Tl3LaCe2Se6 (C2/m)
functional: r2SCAN+rVV10
calculated band gap Eg: 1.01 eV

NaTl2BiF6 (P21/c)
functional: r2SCAN meta-GGA
EFG Vzz (Bi): -4.54 ×10²¹ V/m²
quadrupole asymmetry parameter for bismuth: 0.62
magnitude of e²qQ/h at the Bi site: 46.3 MHz
highest pure quadrupole resonance frequency of bismuth: 7.47 MHz

Tl3Cr2Cl7 (I4/mmm)
functional: r2SCAN+U+rVV10
orbital-resolved DOS at EF for Tl 6s (eV⁻¹ per Tl atom): 0.003
orbital-resolved DOS at EF for Tl 6p (eV⁻¹ per Tl atom): 0.008
orbital-resolved DOS at EF for Cr 3d (eV⁻¹ per Cr atom): 0.68
orbital-resolved DOS at EF for Cl 3p (eV⁻¹ per Cl atom): 0.053

LaYMn2Si2 (P4mm)
functional: r2SCAN meta-GGA
La 5d orbital occupancy per atom: 2.4
lanthanum 5d band centre (filled states only, Fermi level at zero): -2.17 eV
La 4f orbital occupancy per atom: 0.2
lanthanum 4f band centre (filled states only, Fermi level at zero): -1.75 eV
Y 4d orbital occupancy per atom: 2.0
yttrium 4d band centre (filled states only, Fermi level at zero): -2.20 eV